CaMg2As2 in P-3m1, Se on As's site by r2SCAN with HSE06 band edges → charge-state transition level (+/0) referenced to the VBM 1.88 eV, charge-state transition level (+/0) under the CBM 0.03 eV
calcium iridium boride (Ca2Ir5B4) in Fmmm, (001) surface, top layer a half layer of Ir, then Ca by r²SCAN → isotropic part of the surface stress tensor (positive for tension) 1.0 N/m